DFT results

We ran r²SCAN on an H atom (neighbours In at 1.76 Å (which has 3 O), In at 2.37 Å (4 O); nearest O at 2.40 and 2.79 Å) at an O vacancy holding one H (charge 0; as H on metal; the missing O was bonded to 3 In; nearest metals In at 2.2 Å, In at 2.3 Å, In at 2.4 Å, Zn at 3.2 Å and In at 3.7 Å) in amorphous InGaZnO4 of low density (4.75 g/cm³) (remark: a learned potential made the glass; it may ionize in a larger cell; this form is never the stable one in HSE06) and found that its s-orbital spin population in the atom's PAW sphere is 0.004 electrons.